Relaxed structures from a DFT study of Te on Si's site next to Te on Si's site in Si (Fd-3m)

They can include metastable forms and reference structures, such as a clean host or a free molecule. Learned potentials proposed many of the starting structures, and made any amorphous part.

A periodic cell (Si254Te2, charge +2), relaxed in HSE06:
256
Lattice="-10.8781 10.8781 10.8781 10.8781 -10.8781 10.8781 10.8781 10.8781 -10.8781" pbc="T T T"
Si 9.498 6.785 -6.784
Si 14.922 6.758 -6.759
Si 9.486 12.245 -6.791
Si 12.086 9.441 -6.647
Si 13.6 8.15 -5.397
Si 8.146 8.159 -5.433
Si 10.812 10.916 -5.373
Si 8.142 13.609 -5.428
Si 9.517 4.076 -4.078
Si 6.792 6.797 -4.075
Si 12.223 6.785 -4.059
Si 4.077 9.517 -4.079
Si 6.793 12.233 -4.076
Si 9.484 9.509 -4.045
Si 10.887 2.725 -2.723
Si 2.726 5.445 -2.725
Si 8.161 5.442 -2.722
Si 13.604 5.434 -2.714
Si 5.436 8.16 -2.718
Si 10.872 8.159 -2.708
Si 8.139 10.88 -2.7
Si 5.436 13.591 -2.721
Si 4.071 17.581 -1.456
Si 4.043 1.4 -1.401
Si 14.956 1.358 -1.359
Si 20.376 1.374 -1.374
Si 6.799 4.085 -1.361
Si 12.242 4.079 -1.358
Si 17.67 4.083 -1.362
Si 4.077 6.803 -1.36
Si 9.514 6.797 -1.353
Si 14.955 6.799 -1.356
Si 1.362 9.52 -1.359
Si 4.078 12.232 -1.362
Si 9.515 12.233 -1.354
Si 6.801 14.948 -1.362
Si 6.789 9.515 -1.35
Si 12.233 9.515 -1.35
Si 2.531 18.838 -0.199
Si 16.313 -0.001 -0.001
Si 8.18 2.737 -0.013
Si 13.6 2.719 0
Si 19.024 2.725 0.001
Si 2.721 2.762 -0.009
Si 5.443 5.449 -0.004
Si 10.885 5.444 -0.002
Si 2.72 8.162 0
Si 8.157 8.16 0.002
Si 0 10.876 0
Si 5.436 10.878 0.002
Si 10.877 10.877 0.005
Si 2.716 13.588 -0.006
Si 8.16 13.591 0.003
Si 5.438 16.304 0
Si 1.207 1.512 1.282
Si 20.367 -1.355 1.365
Si 6.839 1.4 1.395
Si 12.241 1.359 1.358
Si 17.666 1.364 1.356
Si 4.074 4.108 1.365
Si 9.531 4.087 1.36
Si 14.955 4.08 1.358
Si 1.355 6.809 1.356
Si 6.799 6.803 1.362
Si 12.24 6.8 1.361
Si 4.082 9.518 1.357
Si 9.517 9.517 1.362
Si 1.36 12.234 1.358
Si 6.801 12.232 1.36
Si 4.087 14.937 1.352
Si 1.319 17.636 1.395
Si 16.313 -2.72 2.718
Te 2.708 0.011 2.73
Si 8.189 -0.005 2.714
Si 13.597 -0.009 2.71
Si 19.014 0.005 2.725
Si 10.882 2.719 2.715
Si 16.311 2.72 2.718
Si 5.448 2.762 2.717
Si 8.163 5.445 2.713
Si 13.597 5.438 2.717
Si 2.714 5.461 2.725
Si -0.001 8.164 2.718
Si 5.439 8.162 2.718
Si 10.878 8.159 2.717
Si -2.718 10.879 2.717
Si 2.728 10.878 2.71
Si 8.16 10.875 2.72
Si 0 13.593 2.715
Si 5.444 13.588 2.723
Si 2.724 16.287 2.714
Si -0.042 19.028 2.717
Si -0.066 2.786 2.757
Si 14.956 -4.078 4.077
Si 12.241 -1.361 4.078
Si 17.667 -1.363 4.084
Si 6.839 -1.324 4.12
Si 14.957 1.343 4.063
Si 9.528 1.364 4.084
Si 1.352 4.111 4.087
Si 6.812 4.1 4.094
Si 12.239 4.077 4.075
Si 17.671 4.082 4.074
Si -1.363 6.804 4.074
Si 4.082 6.809 4.084
Si 9.518 6.801 4.075
Si 14.957 6.796 4.074
Si 1.376 9.519 4.063
Si 6.797 9.52 4.077
Si -1.358 12.236 4.075
Si 4.081 12.234 4.078
Si 1.355 14.948 4.084
Si 6.808 14.943 4.079
Si 4.157 1.512 4.231
Si 10.887 -5.442 5.445
Si 13.6 -2.72 5.438
Si 10.882 -0.004 5.439
Si 16.311 -0.001 5.44
Si 8.163 2.72 5.44
Si 13.593 2.692 5.411
Si 10.872 5.436 5.429
Si 16.314 5.437 5.432
Si 5.438 5.451 5.445
Si -2.718 8.161 5.432
Si 2.72 8.164 5.44
Si 8.153 8.156 5.432
Si 13.594 8.153 5.43
Si 0.027 10.882 5.411
Si 5.439 10.876 5.438
Si 10.878 10.874 5.434
Si -2.717 13.603 5.429
Si 2.723 13.593 5.439
Si 8.161 13.588 5.445
Si -0.001 16.313 5.44
Si 8.18 -2.733 5.457
Si 5.448 -0.002 5.481
Si 2.682 2.786 5.505
Si -0.012 5.456 5.451
Si 5.452 16.295 5.457
Si 9.517 -6.798 6.796
Si 6.799 -4.08 6.805
Si 12.242 -4.077 6.799
Si 4.074 -1.355 6.828
Si 9.531 -1.36 6.807
Si 1.352 1.367 6.831
Si 6.812 1.374 6.819
Si 12.239 1.356 6.797
Si 14.966 4.033 6.752
Si -1.365 4.084 6.803
Si 4.088 4.114 6.833
Si 9.521 4.081 6.8
Si -4.077 6.796 6.79
Si 1.365 6.804 6.802
Si 6.801 6.805 6.803
Si 12.237 6.789 6.784
Si -1.314 9.51 6.752
Si 4.081 9.52 6.799
Si 9.51 9.519 6.786
Si -4.07 12.238 6.784
Si 1.363 12.236 6.797
Si 6.796 12.234 6.799
Si 4.079 14.945 6.807
Si 13.585 5.363 8.083
Si 10.86 8.145 8.137
Si -5.44 8.159 8.145
Si -2.644 10.89 8.083
Si -5.426 13.615 8.137
Si 8.161 -5.441 8.161
Si 5.443 -2.724 8.168
Si 10.885 -2.722 8.163
Si 2.714 0.005 8.18
Si 8.163 -0.007 8.164
Si 13.597 -0.003 8.157
Si -0.012 2.731 8.175
Si 5.438 2.725 8.171
Si 10.872 2.71 8.155
Si -2.724 5.443 8.163
Si 8.155 5.437 8.156
Si 2.718 5.458 8.178
Si 0.007 8.161 8.157
Si 5.437 8.161 8.16
Si 2.722 10.879 8.157
Si 8.152 10.871 8.153
Si 5.441 13.59 8.163
Si -3.984 9.527 9.422
Si 12.223 -6.778 9.504
Si 9.514 -4.073 9.516
Si 6.799 -1.358 9.522
Si 4.082 1.364 9.529
Si 9.518 1.356 9.52
Si 1.365 4.082 9.524
Si 6.801 4.083 9.525
Si 12.237 4.065 9.509
Si -1.351 6.797 9.516
Si 4.082 6.809 9.528
Si 9.512 6.798 9.518
Si 1.365 9.519 9.516
Si 6.795 9.52 9.518
Si 12.197 9.554 9.477
Si -1.345 12.238 9.509
Si -5.241 11.067 10.679
Si 5.436 -5.438 10.88
Si 10.872 -5.427 10.879
Si 2.72 -2.72 10.882
Si 8.157 -2.717 10.88
Si 5.439 -0.001 10.881
Si 2.72 2.721 10.884
Si 8.153 2.712 10.876
Si 0.007 5.437 10.881
Si 5.437 5.44 10.88
Si 10.86 5.417 10.865
Si -2.706 8.159 10.878
Si 2.719 8.161 10.881
Si 8.149 8.154 10.874
Si 0.009 10.881 10.872
Si 10.836 10.876 10.869
Te -6.207 8.926 11.645
Si 9.484 -6.765 12.229
Si 6.788 -4.069 12.235
Si 4.082 -1.363 12.238
Si 9.517 -1.358 12.236
Si 1.376 1.343 12.238
Si 6.797 1.358 12.239
Si -1.314 4.033 12.229
Si 4.081 4.08 12.24
Si 9.51 4.066 12.238
Si -3.984 6.703 12.246
Si 1.365 6.796 12.238
Si 6.795 6.799 12.24
Si -1.339 9.51 12.23
Si 4.079 9.515 12.235
Si 8.139 -5.42 13.599
Si 5.436 -2.717 13.598
Si 2.728 -0.009 13.598
Si 0.027 2.692 13.602
Si 5.439 2.719 13.595
Si -2.644 5.363 13.61
Si 2.722 5.438 13.598
Si 8.152 5.434 13.591
Si 0.009 8.153 13.601
Si -5.241 7.96 13.786
Si 1.36 -1.361 14.953
Si 6.801 -1.359 14.952
Si -1.358 1.356 14.956
Si 4.081 1.359 14.953
Si 1.363 4.077 14.956
Si 6.796 4.079 14.953
Si -1.345 6.789 14.957
Si 5.444 0.003 16.308
Si 2.723 2.719 16.313
Si 5.441 5.444 16.31
Si 4.087 -1.368 17.656
Si 1.355 1.364 17.667
Si 4.079 4.087 17.664
Si 2.724 -0.005 19.006
Si -0.001 2.72 19.032

A periodic cell (Si254Te2, charge +2), relaxed in DD-r2SCAN (8.5% exact exchange):
256
Lattice="-10.8755 10.8755 10.8755 10.8755 -10.8755 10.8755 10.8755 10.8755 -10.8755" pbc="T T T"
Si 9.493 6.784 -6.781
Si 14.918 6.758 -6.756
Si 9.482 12.243 -6.788
Si 12.076 9.436 -6.639
Si 10.872 5.434 -5.436
Si 16.324 5.417 -5.418
Si 13.594 8.148 -5.394
Si 8.142 8.158 -5.43
Si 10.806 10.913 -5.369
Si 8.138 13.607 -5.425
Si 9.513 4.076 -4.076
Si 6.788 6.796 -4.073
Si 12.218 6.784 -4.056
Si 6.789 12.23 -4.074
Si 9.478 9.508 -4.041
Si 5.449 2.738 -2.74
Si 10.883 2.725 -2.721
Si 16.313 2.712 -2.713
Si 2.723 5.445 -2.723
Si 8.157 5.442 -2.72
Si 13.599 5.433 -2.711
Si 5.433 8.159 -2.716
Si 10.867 8.158 -2.705
Si 8.134 10.878 -2.697
Si 5.433 13.588 -2.72
Si 4.069 17.577 -1.455
Si 4.042 1.4 -1.398
Si 14.95 1.358 -1.357
Si 20.369 1.375 -1.372
Si 6.796 4.085 -1.359
Si 12.237 4.079 -1.356
Si 17.664 4.083 -1.36
Si 4.074 6.802 -1.358
Si 9.51 6.796 -1.351
Si 14.95 6.798 -1.354
Si 1.359 9.518 -1.357
Si 4.075 12.23 -1.361
Si 9.511 12.23 -1.352
Si 6.798 14.944 -1.361
Si 6.784 9.514 -1.347
Si 12.228 9.513 -1.348
Si 2.529 18.833 -0.199
Si 10.882 0.004 -0.004
Si 16.308 0 0.001
Si 8.176 2.738 -0.012
Si 13.594 2.719 0.001
Si 19.018 2.726 0.002
Si 2.719 2.762 -0.008
Si 5.44 5.448 -0.003
Si 10.881 5.443 -0.001
Si 16.309 5.44 0.003
Si 2.718 8.161 0.001
Si 8.153 8.159 0.004
Si -0.002 10.874 0.001
Si 5.432 10.877 0.004
Si 10.873 10.875 0.007
Si 2.714 13.586 -0.004
Si 8.157 13.588 0.004
Si 5.437 16.297 0
Si 1.201 1.517 1.28
Si 20.361 -1.353 1.366
Si 6.835 1.4 1.395
Si 12.237 1.359 1.359
Si 17.66 1.365 1.357
Si 4.071 4.108 1.366
Si 9.527 4.087 1.361
Si 14.95 4.08 1.359
Si 1.353 6.808 1.357
Si 6.795 6.802 1.363
Si 12.235 6.799 1.362
Si 4.079 9.517 1.358
Si 9.513 9.515 1.363
Si 1.358 12.232 1.359
Si 6.797 12.23 1.361
Si 4.084 14.934 1.353
Si 1.317 17.634 1.395
Si 10.882 -2.724 2.723
Si 16.308 -2.718 2.719
Te 2.697 0.021 2.74
Si 8.184 -0.005 2.715
Si 13.592 -0.008 2.711
Si 19.008 0.006 2.726
Si 10.878 2.719 2.716
Si 16.305 2.721 2.719
Si 5.445 2.762 2.718
Si 8.16 5.445 2.714
Si 13.591 5.437 2.718
Si 2.711 5.46 2.726
Si -0.003 8.163 2.719
Si 5.436 8.161 2.719
Si 10.874 8.157 2.718
Si -2.72 10.877 2.718
Si 2.726 10.877 2.711
Si 8.156 10.874 2.721
Si -0.002 13.591 2.716
Si 5.441 13.586 2.723
Si 2.722 16.285 2.715
Si -0.045 19.024 2.718
Si -0.07 2.787 2.757
Si 14.95 -4.076 4.078
Si 12.237 -1.36 4.079
Si 17.66 -1.362 4.084
Si 6.835 -1.325 4.12
Si 14.951 1.344 4.064
Si 9.523 1.365 4.084
Si 1.35 4.111 4.087
Si 6.809 4.1 4.094
Si 12.234 4.077 4.076
Si 17.665 4.082 4.074
Si -1.364 6.804 4.074
Si 4.079 6.808 4.084
Si 9.514 6.8 4.076
Si 14.951 6.796 4.074
Si 1.373 9.517 4.064
Si 6.794 9.518 4.078
Si 12.234 9.515 4.076
Si -1.359 12.234 4.076
Si 4.078 12.232 4.079
Si 9.516 12.232 4.078
Si 1.353 14.945 4.084
Si 6.805 14.94 4.08
Si 4.157 1.517 4.236
Si 10.883 -5.44 5.445
Si 16.313 -5.432 5.432
Si 13.594 -2.718 5.438
Si 10.878 -0.003 5.439
Si 16.305 -0.001 5.44
Si 8.159 2.721 5.44
Si 13.588 2.692 5.412
Si 10.868 5.435 5.429
Si 16.308 5.436 5.431
Si 5.435 5.451 5.445
Si -2.719 8.16 5.431
Si 2.718 8.163 5.44
Si 8.149 8.155 5.432
Si 13.589 8.152 5.43
Si 0.025 10.88 5.412
Si 5.435 10.874 5.438
Si 10.874 10.872 5.435
Si -2.718 13.601 5.429
Si 2.721 13.591 5.439
Si 8.158 13.585 5.445
Si 8.176 -2.731 5.457
Si 5.445 -0.001 5.481
Si 2.68 2.787 5.507
Si -0.014 5.455 5.45
Si 9.513 -6.795 6.795
Si 6.796 -4.079 6.805
Si 12.237 -4.075 6.798
Si 4.071 -1.353 6.827
Si 9.527 -1.358 6.806
Si 14.95 -1.36 6.799
Si 1.35 1.368 6.83
Si 6.809 1.375 6.819
Si 12.234 1.356 6.796
Si 14.96 4.033 6.753
Si -1.366 4.083 6.803
Si 4.085 4.115 6.834
Si 9.517 4.08 6.8
Si -4.077 6.795 6.788
Si 1.363 6.804 6.801
Si 6.797 6.805 6.803
Si 12.232 6.788 6.784
Si -1.316 9.509 6.753
Si 4.078 9.519 6.799
Si 9.506 9.517 6.786
Si -4.071 12.236 6.784
Si 1.361 12.234 6.796
Si 6.793 12.232 6.798
Si 4.076 14.942 6.806
Si 13.58 5.364 8.083
Si 10.855 8.144 8.136
Si -5.439 8.156 8.141
Si -2.646 10.888 8.083
Si 10.872 -8.155 8.153
Si 8.157 -5.439 8.161
Si 5.44 -2.722 8.167
Si 10.881 -2.72 8.163
Si 2.711 0.006 8.18
Si 8.16 -0.006 8.164
Si 13.591 -0.002 8.157
Si -0.014 2.731 8.175
Si 5.435 2.726 8.17
Si 10.868 2.71 8.155
Si -2.725 5.442 8.161
Si 8.151 5.436 8.156
Si 2.715 5.459 8.178
Si 0.005 8.16 8.155
Si 5.434 8.16 8.159
Si 2.719 10.877 8.156
Si 8.148 10.87 8.153
Si -3.984 9.524 9.421
Si 12.218 -6.776 9.503
Si 9.51 -4.071 9.515
Si 6.795 -1.357 9.521
Si 4.08 1.364 9.527
Si 9.514 1.356 9.52
Si 1.363 4.082 9.523
Si 6.797 4.083 9.524
Si 12.233 4.064 9.508
Si -1.351 6.795 9.514
Si 4.079 6.809 9.528
Si 9.508 6.797 9.516
Si 1.363 9.518 9.515
Si 6.791 9.519 9.517
Si 12.193 9.551 9.477
Si -1.347 12.236 9.508
Si -5.24 11.064 10.676
Si 10.867 -5.425 10.877
Si 2.718 -2.719 10.88
Si 8.153 -2.716 10.878
Si 5.436 0 10.88
Si 2.718 2.72 10.882
Si 8.15 2.712 10.875
Si 0.005 5.436 10.88
Si 5.434 5.44 10.879
Si 10.855 5.417 10.864
Si -2.704 8.156 10.876
Si 2.716 8.161 10.88
Si 8.145 8.153 10.873
Si 10.831 10.874 10.867
Te -6.224 8.941 11.661
Si 9.478 -6.76 12.227
Si 6.784 -4.067 12.233
Si 4.079 -1.361 12.236
Si 9.513 -1.357 12.235
Si 1.373 1.344 12.237
Si 6.794 1.358 12.238
Si -1.316 4.033 12.228
Si 4.078 4.08 12.238
Si 9.506 4.066 12.237
Si -3.984 6.701 12.243
Si 1.363 6.796 12.237
Si 6.791 6.798 12.238
Si -1.341 9.509 12.228
Si 4.076 9.514 12.234
Si 8.134 -5.417 13.597
Si 5.432 -2.715 13.596
Si 2.726 -0.008 13.596
Si 0.025 2.692 13.599
Si 5.435 2.719 13.594
Si -2.646 5.363 13.608
Si 2.719 5.437 13.597
Si 8.148 5.433 13.589
Si -5.239 7.957 13.784
Si 6.797 -1.358 14.95
Si 4.078 1.359 14.951
Si 1.361 4.077 14.954
Si 6.793 4.079 14.951
Si -1.347 6.788 14.955
Si 5.441 0.004 16.306
Si 2.721 2.719 16.31
Si 4.084 -1.367 17.653
Si 1.353 1.365 17.665
Si 4.076 4.087 17.661
Si 2.722 -0.005 19.004

A periodic cell (Si254Te2, charge +2), relaxed in r2SCAN:
256
Lattice="-10.8885 10.8885 10.8885 10.8885 -10.8885 10.8885 10.8885 10.8885 -10.8885" pbc="T T T"
Si 9.504 6.792 -6.789
Si 14.935 6.765 -6.762
Si 9.494 12.258 -6.797
Si 12.091 9.446 -6.647
Si 10.885 5.44 -5.442
Si 16.344 5.422 -5.424
Si 8.152 8.168 -5.437
Si 13.61 8.157 -5.4
Si 10.819 10.925 -5.376
Si 8.148 13.623 -5.432
Si 9.524 4.081 -4.081
Si 6.796 6.804 -4.078
Si 12.232 6.792 -4.061
Si 4.079 9.527 -4.081
Si 6.797 12.245 -4.079
Si 9.49 9.519 -4.046
Si 5.456 2.742 -2.744
Si 10.896 2.729 -2.724
Si 16.333 2.715 -2.716
Si 8.167 5.449 -2.723
Si 13.615 5.44 -2.714
Si 2.726 5.452 -2.726
Si 5.439 8.169 -2.719
Si 10.88 8.168 -2.708
Si 8.144 10.891 -2.701
Si 5.439 13.604 -2.723
Si 4.074 17.598 -1.456
Si 4.047 1.404 -1.4
Si 14.968 1.36 -1.358
Si 20.392 1.377 -1.374
Si 6.804 4.09 -1.361
Si 12.251 4.084 -1.357
Si 17.685 4.088 -1.362
Si 4.079 6.81 -1.36
Si 9.521 6.804 -1.353
Si 14.967 6.806 -1.356
Si 1.361 9.53 -1.358
Si 4.08 12.245 -1.362
Si 9.523 12.245 -1.354
Si 6.806 14.962 -1.363
Si 6.792 9.525 -1.349
Si 12.243 9.525 -1.35
Si 2.528 18.854 -0.2
Si 10.895 0.004 -0.004
Si 16.327 0 0.001
Si 8.187 2.742 -0.012
Si 13.611 2.722 0.001
Si 19.04 2.729 0.002
Si 2.722 2.766 -0.009
Si 16.328 5.447 0.003
Si 5.446 5.454 -0.003
Si 10.894 5.45 -0.001
Si 2.721 8.171 0.001
Si 8.163 8.169 0.004
Si -0.002 10.887 0.002
Si 5.439 10.89 0.004
Si 10.885 10.888 0.007
Si 2.717 13.602 -0.004
Si 8.167 13.604 0.004
Si 5.443 16.316 0
Si 1.202 1.519 1.28
Si 20.385 -1.355 1.368
Si 6.844 1.403 1.396
Si 12.251 1.361 1.361
Si 17.681 1.366 1.359
Si 4.076 4.112 1.368
Si 9.538 4.092 1.363
Si 14.967 4.085 1.361
Si 1.355 6.816 1.359
Si 6.803 6.81 1.364
Si 12.249 6.808 1.364
Si 4.084 9.528 1.36
Si 9.525 9.527 1.364
Si 1.36 12.246 1.361
Si 6.805 12.245 1.363
Si 4.089 14.952 1.354
Si 1.317 17.654 1.396
Si 10.895 -2.727 2.727
Si 16.327 -2.722 2.722
Te 2.706 0.014 2.737
Si 8.193 -0.005 2.718
Si 13.608 -0.008 2.715
Si 19.031 0.006 2.729
Si 10.891 2.722 2.719
Si 16.325 2.724 2.722
Si 5.452 2.766 2.722
Si 13.607 5.444 2.721
Si 2.714 5.467 2.729
Si 8.169 5.452 2.717
Si -0.003 8.173 2.722
Si 5.442 8.171 2.722
Si 10.887 8.167 2.721
Si -2.723 10.89 2.721
Si 2.729 10.889 2.715
Si 8.166 10.887 2.724
Si -0.002 13.607 2.719
Si 5.447 13.602 2.727
Si 2.725 16.305 2.718
Si -0.045 19.046 2.722
Si -0.069 2.79 2.759
Si 14.968 -4.081 4.082
Si 12.251 -1.362 4.084
Si 17.681 -1.363 4.089
Si 6.844 -1.326 4.126
Si 14.969 1.346 4.069
Si 9.534 1.366 4.089
Si 1.351 4.115 4.092
Si 6.817 4.105 4.1
Si 12.248 4.082 4.081
Si 17.686 4.087 4.079
Si -1.366 6.812 4.079
Si 4.084 6.816 4.089
Si 9.525 6.808 4.081
Si 14.969 6.804 4.079
Si 1.375 9.529 4.069
Si 6.801 9.53 4.082
Si 12.248 9.527 4.081
Si -1.361 12.249 4.081
Si 4.082 12.246 4.084
Si 9.528 12.246 4.083
Si 1.355 14.963 4.089
Si 6.813 14.957 4.085
Si 4.163 1.519 4.241
Si 16.333 -5.438 5.438
Si 13.611 -2.721 5.445
Si 10.891 -0.003 5.445
Si 16.325 -0.001 5.446
Si 8.169 2.724 5.446
Si 13.604 2.696 5.419
Si 10.88 5.442 5.436
Si 16.328 5.443 5.438
Si -2.722 8.17 5.438
Si 2.721 8.173 5.446
Si 8.159 8.165 5.438
Si 13.605 8.162 5.437
Si 0.025 10.893 5.418
Si 5.442 10.887 5.445
Si 10.887 10.885 5.441
Si -2.721 13.617 5.436
Si 2.724 13.607 5.445
Si 10.896 -5.447 5.451
Si 8.187 -2.735 5.464
Si 5.452 -0.001 5.489
Si 2.684 2.79 5.513
Si -0.013 5.461 5.457
Si 5.441 5.457 5.452
Si 8.167 13.601 5.451
Si 9.524 -6.803 6.804
Si 6.804 -4.084 6.813
Si 12.251 -4.08 6.806
Si 4.076 -1.355 6.835
Si 9.538 -1.36 6.815
Si 1.351 1.369 6.838
Si 6.818 1.377 6.828
Si 12.249 1.358 6.804
Si 14.978 4.038 6.761
Si -1.367 4.088 6.811
Si 4.09 4.12 6.842
Si 9.528 4.085 6.808
Si -4.082 6.803 6.796
Si 1.364 6.812 6.809
Si 6.805 6.813 6.811
Si 12.247 6.796 6.791
Si -1.318 9.52 6.761
Si 4.082 9.53 6.807
Si 9.517 9.529 6.793
Si 1.363 12.249 6.804
Si 6.801 12.246 6.806
Si -4.076 12.251 6.791
Si 4.08 14.959 6.815
Si 13.596 5.37 8.093
Si 10.867 8.154 8.145
Si -2.649 10.902 8.093
Si 10.885 -8.165 8.163
Si 8.167 -5.446 8.171
Si 5.446 -2.725 8.177
Si 10.894 -2.723 8.173
Si 2.714 0.006 8.189
Si 8.169 -0.006 8.174
Si 13.607 -0.002 8.166
Si -0.013 2.734 8.184
Si 5.441 2.729 8.18
Si 10.88 2.713 8.164
Si -2.728 5.449 8.171
Si 8.161 5.442 8.165
Si 2.718 5.465 8.188
Si -5.445 8.166 8.151
Si 0.005 8.17 8.165
Si 5.44 8.17 8.169
Si 2.723 10.89 8.166
Si 8.158 10.883 8.162
Si -3.989 9.535 9.433
Si 12.232 -6.783 9.514
Si 9.521 -4.076 9.527
Si 6.803 -1.358 9.533
Si 4.084 1.366 9.539
Si 9.525 1.358 9.531
Si 1.364 4.087 9.534
Si 6.805 4.088 9.535
Si 12.247 4.069 9.519
Si -1.352 6.803 9.525
Si 4.084 6.817 9.539
Si 9.519 6.805 9.528
Si 1.364 9.529 9.526
Si 6.799 9.53 9.529
Si 12.206 9.562 9.488
Si -1.348 12.251 9.519
Si -5.245 11.081 10.688
Si 10.88 -5.431 10.891
Si 2.721 -2.722 10.893
Si 8.163 -2.719 10.891
Si 5.442 0 10.893
Si 2.721 2.724 10.895
Si 8.159 2.715 10.888
Si 0.005 5.443 10.893
Si 5.44 5.447 10.892
Si 10.867 5.422 10.876
Si -2.707 8.166 10.889
Si 2.72 8.17 10.893
Si 8.155 8.163 10.886
Si 10.843 10.888 10.88
Te -6.228 8.949 11.672
Si 9.49 -6.769 12.242
Si 6.792 -4.072 12.248
Si 9.524 -1.358 12.249
Si -1.318 4.038 12.243
Si -1.343 9.52 12.243
Si 4.081 9.526 12.248
Si 4.084 -1.363 12.251
Si 1.375 1.346 12.251
Si 6.801 1.36 12.252
Si 4.082 4.085 12.253
Si 9.517 4.071 12.251
Si -3.989 6.71 12.258
Si 1.364 6.804 12.252
Si 6.799 6.806 12.253
Si 8.144 -5.423 13.614
Si 5.439 -2.718 13.612
Si 2.729 -0.008 13.612
Si 0.025 2.696 13.616
Si 5.442 2.722 13.61
Si -2.649 5.37 13.624
Si 2.723 5.444 13.613
Si 8.158 5.44 13.605
Si -5.245 7.965 13.804
Si 6.805 -1.36 14.968
Si 4.083 1.361 14.969
Si 1.363 4.082 14.972
Si 6.801 4.084 14.969
Si -1.348 6.796 14.973
Si 5.447 0.004 16.325
Si 2.724 2.722 16.33
Si 4.089 -1.368 17.675
Si 1.355 1.366 17.686
Si 4.08 4.092 17.682
Si 2.725 -0.005 19.027
